Calculated properties

With r²SCAN, we obtain for the (10-2) face of monoclinic Na3AlS3 [P21/c, monoclinic] (Na termination above Na, from the bulk band edges) an ionization potential of 4.74 eV.

With r²SCAN, we obtain for the (010) face of orthorhombic Ti4NiC2 [Cmcm, orthorhombic] (2 Ti termination above Ti and, on the other side, Ti termination above Ni) an average surface energy of 3.14 J m-2 and a half the trace of the mean surface stress tensor (tensile positive) of 1.1 N/m.

With r2SCAN+rVV10, we obtain for the (0001) face of hexagonal WSe2 [P-6m2, hexagonal] (Se termination above W, Se, Se, W, Se and Se, from the bulk band edges) an ionization potential of 5.08 eV. In the lab, WSe2 (P63/mmc) shows an ionisation energy of 5.3 eV ((0001) face, photoemission).

Calculations on Ti on the Ta site in monoclinic Sr2TaN3 [C2/c, monoclinic] with r2SCAN with HSE06 band edges yield a PL band width W(300 K) for electron capture by the 0 state of 0.42 eV.

With r2SCAN+U, we obtain for the (01-1) face of triclinic SrZnNi(PO4)2 [P-1, triclinic] (2 O termination above O, from the bulk band edges) an ionization potential of 7.54 eV.

Calculations on a Ti vacancy in tetragonal Mg2TiO4 (growth conditions giving the lowest defect formation energy) with r2SCAN with HSE06 band edges (remark: further charges may be stable) yield an E_form (EF at midgap) of 5.73 eV.

Calculations on diffusion of interstitial Ge in zinc blende GaAs (q = +2) with r²SCAN yield a ΔEm for three-dimensional migration of 1.35 eV.

With HSE06, we obtain for Ti on Hf's site next to a vacancy of Hf in monoclinic HfO2 [P21/c] (remark: some electrons of Ti_Hf–v_Hf(-5) may be the host's own; Ti_Hf–v_Hf(-5) may not be converged; Ti_Hf–v_Hf can rearrange into a lower defect; shallow levels aren't counted) a lowest stable q of -5 e.

With HSE06, we obtain for the C-N pair (C_Si–N_C) in 4H-SiC [P63mc, hexagonal] an E_bind (positive means attraction) for Fermi energy at the valence band edge of 0.06 eV, an E_bind (positive means attraction) for Fermi energy at mid-gap of 0.06 eV, an E_bind (positive means attraction) for Fermi energy at the conduction band edge of 1.73 eV and an E_bind (positive means attraction) for neutral defects of 1.43 eV.

Calculations on the Be-vacancy pair (Be_Ga–V_O) in β-Ga2O3 [C2/m, monoclinic] with HSE06 yield a metastable (+/0) thermodynamic transition level above the valence band edge of 4.17 eV, a metastable (+/0) thermodynamic transition level below the conduction band edge of 0.01 eV, a metastable (0/-) thermodynamic transition level above the valence band edge of 2.96 eV and a metastable (0/-) thermodynamic transition level below the conduction band edge of 1.23 eV.

Calculations on the (001) face of tetragonal Mg4NiPt3 [I4/mmm, tetragonal] (half a layer of NiPt termination above 2 Mg) with r²SCAN yield a half the trace of the surface stress tensor (tensile positive) of 0.9 N/m.

Calculations on the (101) face of tetragonal YCu2O4 [I41/a, tetragonal] (O termination above YO, from the bulk band edges) with HSE06 yield an electron affinity (EA) of 4.42 eV.

With r²SCAN, we obtain for a neutral Sc vacancy in orthorhombic Sc3NiC4 [Immm, orthorhombic] (2a position, fractional coordinates 0, 0, 0, scandium-rich environment) an unrelaxed E_form of 4.56 eV and a change in net magnetic moment of 0.0 μ_B.

Calculations on the (010) face of orthorhombic SeO2 [P212121, orthorhombic] (Se termination above O, from the bulk band edges) with HSE06 yield an ionization potential of 7.58 eV.

With r2SCAN with HSE06 band edges, we obtain for O on the S site in orthorhombic AgPS [Pnma, orthorhombic] (growth conditions giving the lowest defect formation energy) an E_form (EF at midgap) of 0.76 eV.

With r²SCAN, we obtain for tetragonal Fe2BeSi [I4/mmm, tetragonal] a volume of 9.9 Å3/atom.